DFT results

At the r2SCAN+rVV10 level, Y in place of Hf paired with a vacancy of O at the 180° domain wall on (100) in polar orthorhombic (Pca21) Hf0.5Zr0.5O2 (with the tetragonal pattern kept and the polar layers in register, cations ordered in planes that alternate along c, charge +1, defect at (0, 0, 0) and (0.25, -0.25, 0.25) of the non-polar parent's cell, 3-fold O site, one defect per 51 Å² of wall, wall moving with oxygen staying in its cation tetrahedron) (remark: not checked against measurements; depends on the cell's width) shows a clean-wall barrier for an equal wall area of 0.281 eV.
According to r2SCAN+rVV10, a vacancy of O at the 180° domain wall on (010) in polar orthorhombic (Pca21) HfO2 (with the tetragonal pattern reversed and the polar layers in register, which is locally Pbca, charge +2, defect at (0.25, 0.25, 0.25) of the non-polar parent's cell, 4-fold O site, one defect per 53 Å² of wall, wall moving with oxygen staying in its cation tetrahedron) (remark: not checked against measurements) has a clean-wall barrier for an equal wall area of 2.124 eV.
At the PBEsol on r2SCAN+rVV10 geometries level, La(Hf) substitutional point defect at the 180° domain wall with (010) wall plane in FE orthorhombic Pca2_1 HfO2 (Pbca-like wall, tetragonal mode reversed, polar layers in registry, charge state -1, defect at (0, 0, 0) in the nonpolar parent cell, one defect per 53 Å² of wall, wall motion with O passing through the cation plane) (remark: not checked against measurements) shows a clean-wall barrier for an equal wall area of 0.806 eV.
According to LDA on r2SCAN+rVV10 geometries, Zr-for-Ga substitution at the (10-10) 180° domain wall of wurtzite-structure GaN (IDB* zigzag wall, q = +1, 99 Å² of wall per defect, wall kept planar as it moves) (remark: not checked against measurements) has a clean-wall barrier for an equal wall area of 3.459 eV.
According to r2SCAN on r2SCAN+rVV10 geometries, substitutional Sc on the Al site with a paired N vacancy at the 180° domain boundary on the (10-10) plane in wurtzite AlN (IDB* zigzag inversion boundary, net charge +1 on the defect, crystal coordinates (0.333, 0.667, 0) and (0.333, 0.667, -0.5) in the non-polar parent cell, defect density on the wall 1 per 93 Å², wall moving as a whole flat front) (remark: not checked against measurements) has a clean-wall barrier for an equal wall area of 3.110 eV.
According to r2SCAN on r2SCAN+rVV10 geometries, Y(Hf) substitutional point defect at the 180° domain wall with (100) wall plane in FE orthorhombic Pca2_1 HfO2 (with the tetragonal pattern reversed and the polar layers in register, charge -1, defect at (0, 0, 0) of the non-polar parent's cell, one defect per 51 Å² of wall, wall moving with oxygen crossing the cation plane) (remark: not checked against measurements) has a clean-wall barrier for an equal wall area of 0.090 eV.
At the r2SCAN+rVV10 level, O-for-N substitution at the (10-10) 180° domain wall of wurtzite-structure AlN (zigzag IDB*, +2% biaxial strain perpendicular to c, q = +1, 93 Å² of wall per defect, moving wall constrained to stay flat) (remark: not checked against measurements) shows a clean-wall barrier for an equal wall area of 2.525 eV.
At the r2SCAN+rVV10 level, wurtzite AlN with a nitrogen vacancy at a 180° domain wall on the (11-20) plane (armchair 180° wall, charge state +1, A = 107 Å² per defect, wall moved as a whole and held flat) (remark: not checked against measurements) shows a clean-wall barrier for an equal wall area of 2.042 eV.
According to LDA on r2SCAN+rVV10 geometries, wurtzite ZnO with an oxygen vacancy at a 180° domain wall on the (21-30) plane (IDB* structure, kink-kink separation 2.5 cells, kink-mediated wall motion using the existing kinks, defect charge state q = +2, areal density 1/(89 Å²) on the wall) (remark: not checked against measurements) has a clean-wall barrier for an equal wall area of 0.524 eV.
According to r2SCAN+rVV10, Al in place of Hf paired with a vacancy of O at the 180° domain wall on (100) in polar orthorhombic (Pca21) Hf0.5Zr0.5O2 (with the tetragonal pattern reversed and the polar layers in register, cations ordered in planes that alternate along c, charge +1, defect at (0, 0, 0) and (-0.25, -0.25, -0.25) of the non-polar parent's cell, 3-fold O site, one defect per 51 Å² of wall, wall moving with oxygen crossing the cation plane) (remark: not checked against measurements) has a clean-wall barrier for an equal wall area of 0.112 eV.
According to HSE06 on r2SCAN+rVV10 geometries, paired La_Hf and V_O at the 180° DW on (010) in o-Hf0.5Zr0.5O2 (Pca2_1) (tetragonal distortion in antiphase across a Pbca-like boundary, polar layers not offset, cation planes alternating along the c axis, net charge +1, pair at nonpolar parent coordinates (0, 0, 0) and (-0.25, -0.25, 0.25), O site of coordination number 3, 53 Å² of boundary per pair, boundary motion with O traversing the cation plane) (remark: not checked against measurements) has a clean-wall barrier for an equal wall area of 0.849 eV.
According to r2SCAN on r2SCAN+rVV10 geometries, paired Al_Zr and V_O at the 180° DW on (100) in o-ZrO2 (Pca2_1) (with the tetragonal pattern reversed and the polar layers in register, charge +1, defect at (0, 0, 0) and (-0.25, -0.25, 0.25) of the non-polar parent's cell, 3-fold O site, one defect per 51 Å² of wall, wall moving with oxygen crossing the cation plane) (remark: not checked against measurements) has a clean-wall barrier for an equal wall area of 0.071 eV.
According to r2SCAN+rVV10, the Ti-site Fe dopant–oxygen vacancy complex at the 180° (100) domain wall in tetragonal PbTiO3 (epitaxially strained to SrTiO3 along a and b, q = +1, defect sites (0.5, 0.5, 0.5) and (0, 0.5, 0.5) in the nonpolar reference cell, 1 complex per 65 Å² of DW, DW constrained to migrate as a flat plane) (remark: not checked against measurements) has a clean-wall barrier for an equal wall area of 0.317 eV.
According to r2SCAN+rVV10, H⁺ bound to O at the 180° (010) domain wall in orthorhombic Pca2_1 HfO2 (tetragonal order parameter of equal sign on both sides, polar layers in registry, charge q = +1, defect at (0.25, 0.75, 0.25) referred to the nonpolar parent cell, O site (CN 3), 53 Å² of wall per defect, wall moves by O shifting within its tetrahedral cation cage) (remark: not checked against measurements) has a clean-wall barrier for an equal wall area of 0.264 eV.
At the PBEsol on r2SCAN+rVV10 geometries level, W(Zr) substitutional point defect at the 180° domain wall with (010) wall plane in FE orthorhombic Pca2_1 ZrO2 (Pbca-like wall, tetragonal mode reversed, polar layers in registry, charge state +2, defect at (0, 0, 0) in the nonpolar parent cell, one defect per 54 Å² of wall, wall motion with O passing through the cation plane) (remark: not checked against measurements) shows a clean-wall barrier for an equal wall area of 0.650 eV.
At the PBEsol on r2SCAN+rVV10 geometries level, N(O) substitutional point defect at the 180° domain wall with (010) wall plane in FE orthorhombic Pca2_1 HfO2 (tetragonal order parameter of equal sign on both sides, polar layers in registry, charge q = -1, defect at (0.25, 0.75, 0.25) referred to the nonpolar parent cell, O site (CN 3), 106 Å² of wall per defect, wall moves by O shifting within its tetrahedral cation cage) (remark: not checked against measurements) shows a clean-wall barrier for an equal wall area of 0.463 eV.